First-principles data

1. (0001) face of ruthenium with 25% of its hcp hollows filled by oxygen in a 2×2 superstructure, surface Ru atom (bonded to H, O and 9 Ru; 1.1 Å below the adsorbate-free surface's top heavy atom; one of 4 alike) beside the adsorbed product of the step H2 → H* + H* (H2 dissociates at a bond to H), coverage 0.99 per nm²: RPBE ΔSCF on r2SCAN+rVV10 geometries (remark: the product may have lower forms) Ru 3d5/2 binding energy (referenced to the Fermi level, calibrated to one measured line) 280.07 eV, Ru 3d5/2 BE shift from the substrate signal 0.08 eV
2. clean RuAl(110), surface Ru atom (bonded to 6 Al and 4 Ru, and to Cl of the adsorbate; 0.1 Å above the adsorbate-free surface's top heavy atom; one of 2 alike) beside reacted AlCl3 (split into AlCl2 (on Ru) and Cl (on Al and Ru)), coverage 1.00 per nm²: r2SCAN ΔSCF on r2SCAN+rVV10 geometries (remark: its lab check passed, but had no case like this; its calibration, in a metal, may not carry over; other products may be lower) Ru 3d5/2 binding energy (referenced to the Fermi level, calibrated to one measured line) 278.62 eV